According to DFT (r2SCAN), Mn23B6 (Fm-3m) has a density of 6.76 g/cm³, an energy above competing phases of 41 meV/atom, a cohesive energy of 3.99 eV/atom and a states at Fermi level of 0.57 per eV per atom.
At the DFT (r2SCAN) level, orthorhombic BaO5Zn4 (Cmc2_1, No. 36) shows a density of 5.79 g/cm³, an energy above competing phases of 55 meV/atom and a cohesive energy of 4.02 eV/atom.
At the DFT (r2SCAN) level, cubic N4Sc2W (Fd-3m, No. 227) shows a density of 6.43 g/cm³ and a cohesive energy of 6.44 eV/atom.
At the DFT (r2SCAN) level, trigonal Mn8Ta3V (P3m1, No. 156) shows a density of 10.45 g/cm³, an energy above competing phases of 79 meV/atom, a cohesive energy of 4.56 eV/atom and a states at Fermi level of 0.79 per eV per atom.
At the r2SCAN+rVV10 level, triclinic Pd3Ru2Sb5 (P-1, No. 2) shows a density of 9.69 g/cm³, an energy above competing phases of 23 meV/atom, a cohesive energy of 4.41 eV/atom and a states at Fermi level of 0.46 per eV per atom.
At the DFT (r2SCAN) level, tetragonal calcium tetraboride (P4/mbm, No. 127) shows a density of 2.65 g/cm³, an energy above competing phases of -19 meV/atom, a cohesive energy of 5.84 eV/atom and a states at Fermi level of 0.13 per eV per atom.
At the DFT (r2SCAN) level, monoclinic IrO4Sr (P2_1/c, No. 14) shows a density of 6.48 g/cm³, an energy above competing phases of -12 meV/atom and a cohesive energy of 5.03 eV/atom.
At the r2SCAN+U level, monoclinic CrO6Pt2Ti (Pm, No. 6) shows a density of 8.99 g/cm³, an energy above competing phases of 110 meV/atom and a states at Fermi level of 0.03 per eV per atom.